K3ScBr6 (C2/m, No. 12) by DFT-HSE06 -> computed VBM–CBM gap 4.7 eV